DFT results

1. Si0.5Ge0.5(100)-(2×1), with one Cl on each dimer atom, etch step (*Ge)SiCl3 + *Ge-Cl → *Ge + *Ge + SiCl4(g) (SiCl4 leaving, with a neighbour's Cl; once the site has reacted with 2 Cl2), at the Si that starts bonded to Cl at 2.07, Cl at 2.07, Cl at 2.08, Cl at 2.68 and Ge at 2.55 Å, whose 2.55 Å bond breaks, 1.22 nm² cell: r2SCAN+rVV10 (remark: includes the strain of a crowded layer; its k-points omit Γ, so the gap may be too wide; may include the relief of strain in an etched pit; one random arrangement of the alloy) E_HOMO of the reacted slab (E_vac = 0, any gas product removed) -6.44 eV, lowest unoccupied energy level of the slab relative to vacuum after the reaction step and removal of any gaseous product -5.69 eV
2. a-SiO₂ slab with a surface OH concentration of 4.1 per nm², reaction O-H* + Si3H8 → O-SiH2(SiH3)* + SiH4 (first ligand exchange), A_cell = 1.45 nm²: r2SCAN+rVV10 (remark: one patch of a glass that a learned potential made) highest occupied level of the slab relative to the vacuum level before the reaction -8.14 eV, position of the initial slab's lowest empty electronic state relative to E_vac -1.94 eV, μz(TS) − μz(initial surface) per cell with z pointing out of the surface -0.36 e Å, net Hirshfeld charge on the reacting O centre at the saddle point -0.19 e
3. β-Si₃N₄(0001) surface with 6.0 NH₂/nm² and 6.0 NH/nm², reaction N-H* + GeMe4 → N-GeMe3* + CH4 (first ligand exchange), A_cell = 1.50 nm²: r2SCAN+rVV10 post-reaction HOMO level of the slab relative to E_vac (any gaseous by-product removed) -4.33 eV, slab LUMO energy relative to vacuum after the reaction step (any gaseous product removed) -0.62 eV, reaction-induced change in the cell's outward surface dipole, with any gaseous byproduct removed, relative to the surface before the step -0.07 e Å
4. clean rutile-type GeO₂(110), etch step SOCl2(g) → Cl (on 1 Ge) + SOCl (on 1 Ge and 1 O) (SOCl2 breaking its S-Cl bond), A_cell = 1.07 nm²: r2SCAN+rVV10 (remark: sensitive to the slab's thickness) highest occupied level of the slab relative to the vacuum level before reaction -8.28 eV, lowest unoccupied orbital energy of the initial slab on the absolute vacuum scale -6.02 eV, change in the slab's outward dipole per simulation cell on going from the unreacted surface to the saddle point 0.23 e Å